{"formula": "C30H22Cl6N6Pd", "sg": "P-1", "xc": "r2SCAN+rVV10", "heat of formation [eV atom⁻¹]": 0.0}